Q: What does DFT-HSE06 give for Tl3Pb2SbS6 (space group C2/m)?
A: The calculated smallest direct gap is 0.89 eV, the calculated Eg (with SOC) is 0.54 eV and the calculated spin-orbit-corrected direct band-gap energy is 0.86 eV.

Q: What does DFT-r2SCAN give for Np2PuO6 (space group No. 71)?
A: The electron DOS mass mde is 9.9 m0, the effective density of states in the conduction band at room temperature is 7.8e+20 per cm³, the separation between the lowest conduction band and the next one of the same spin is 0.00 eV, the effective mass of a hole (m*h) is 40 m0, the mdh* is 21 m0 and the VB effective density of states at room temperature is 2.4e+21 per cm³.

Task: estimate the DFT-r2SCAN result for Ag5OF5 (space group C2/m).
Answer: Ag 4d orbital occupancy per atom 9.7, centre of gravity of the occupied Ag 4d states with respect to the Fermi energy -2.32 eV, O 2p orbital occupancy per atom 4.9, centre of gravity of the occupied O 2p states with respect to the Fermi energy -3.93 eV, F 2p orbital occupancy per atom 5.7 and centre of gravity of the occupied F 2p states with respect to the Fermi energy -4.22 eV

Q: What does r²SCAN+rVV10 give for Sr2CaAsN (space group No. 123)?
A: The C11 is 133 GPa, the C12 is 14.9 GPa, the C13 is 22.4 GPa, the C33 is 137 GPa, the C44 is 45.7 GPa and the C66 is 35.5 GPa.

Q: What does DFT-r2SCAN give for Sr2GdIrO6 (space group C2/m)?
A: The volume is 14.0 Å³ per atom.

Task: estimate the DFT-r2SCAN result for Sr2BiSnO6 (space group No. 14).
Answer: Bader partial charge averaged over Sr sites 1.63 e, Bader partial charge averaged over Bi sites 2.22 e, Bader partial charge averaged over Sn sites 2.51 e and Bader partial charge averaged over O sites -1.33 e

Task: estimate the DFT-r2SCAN result for Y6FeGe2 (space group P-62m).
Answer: intraband plasma frequency 1.59 eV, rms band velocity at the Fermi level 2.31 ×10⁵ m/s, bulk resistivity × electron mean free path 47.4 ×10⁻¹⁶ Ω m², smallest principal plasma frequency 1.46 eV, ωp,max 1.82 eV and ρλ product along the best axis 37.5 ×10⁻¹⁶ Ω m²

Task: estimate the r²SCAN with spin–orbit coupling result for Fe3Co (space group No. 139).
Answer: Co orbital moment for magnetization along the c axis 0.068 μ_B and Co orbital magnetic moment (spin quantization axis along a) 0.066 μ_B

Task: estimate the r²SCAN+rVV10 result for OsSe2 (space group No. 12).
Answer: formation energy relative to the convex hull 66 meV per atom, atomization energy per atom 4.89 eV atom⁻¹, volumetric mass density 9.18 g/cm^3 and formation energy with SOC -0.214 eV atom⁻¹
Experimentally, OsSe2 (Pa-3) has a cohesive energy of 4.42 eV per atom (heats of formation) and a formation enthalpy of -120.1 kJ/mol (298.15 K).

Task: estimate the DFT-r2SCAN result for SrSc2S3 (space group P-3m1).
Answer: formation enthalpy -2.17 eV atom⁻¹

Task: estimate the DFT-r2SCAN result for Y4ZnN3 (space group No. 194).
Answer: R(450 nm) 26 %, R(550 nm) 22 %, R(633 nm) 22 % and R(650 nm) 25 %

Task: estimate the DFT-r2SCAN result for Ce4PaO10 (space group No. 139).
Answer: calculated band gap Eg 0.00 eV

Q: What does DFT-r2SCAN give for Nb4CoP (space group No. 124)?
A: The orbital-resolved DOS at EF for Nb 4d (eV⁻¹ per Nb atom) is 0.81, the orbital-resolved DOS at EF for Co 3d (eV⁻¹ per Co atom) is 0.74 and the orbital-resolved DOS at EF for P 3p (eV⁻¹ per P atom) is 0.056.

Q: What does DFT-r2SCAN give for MgSO4 (space group No. 216)?
A: The NN S–O separation is 1.47 Å and the NN Mg–O separation is 1.91 Å.

Task: estimate the DFT-r2SCAN result for LaNiPO (space group No. 129).
Answer: reflection dip wavelength λ_dip 570 nm and reflectance at the dip 25 %

Task: estimate the r²SCAN shifted to the HSE06 gap result for Li2PuSe3 (space group No. 12).
Answer: calculated optical absorption onset relative to Eg 0.20 eV, direct absorption onset at α = 10 μm⁻¹ 1.63 eV, α at 589 nm (direct transitions only) 19 per μm and ideal solar cell efficiency for a 0.5 μm thick absorber with direct absorption only 27.6 %